Simulation summary

Ir3ZnGa2 (P4/mmm)
functional: DFT-LDA
remark: doubtful: it includes the strain energy of another functional's geometry
heat of formation: -0.36 eV per atom

RhIn2 (P4/mmm)
functional: DFT (PBEsol)
elastic constant C13: 81.45 GPa
elastic constant C33: 219.3 GPa
elastic constant C44: 44.74 GPa
VRH Poisson's ratio: 0.310
longitudinal sound speed in the polycrystalline material: 4.441 km/s
S-wave velocity of the polycrystalline material: 2.329 km/s

Sr4OSe3 (R-3m)
functional: optPBE-vdW
remark: without LO-TO splitting
ω_max(Γ): 297 1/cm

gallium monosulfide (P6_3/mmc)
functional: DFT-LDA
D(E) averaged from about 0.2 eV below to about 0.2 eV above E_F: 0.280 states/eV per atom
Fermi velocity averaged over the Fermi surface: 8.356 10⁵ m/s